Within LAK on r²SCAN geometries, an O atom (of a hydroxyl; neighbours Zn at 2.02 Å (which has 4 O), In at 2.09 Å (5 O); H at 0.982 Å; 0.98 Å from the defect) at interstitial H (charge -1; as a hydroxyl; nearest metals Zn at 2.4 Å, In at 2.6 Å, In at 2.6 Å, In at 2.9 Å and Zn at 3.2 Å) in reduced-density amorphous InGaZnO$_{4}$ (ρ = 4.75 g cm⁻³) (remark: such values missed their lab check; a learned potential made the glass; it may ionize in a larger cell; metals trap two of the electrons, and in HSE06 such forms are almost never as stable as charge +1) is found to have a ¹⁷O quadrupole coupling C_Q (eQV_zz/h) of -5.75 MHz and an electric-field-gradient (EFG) asymmetry η of 0.71.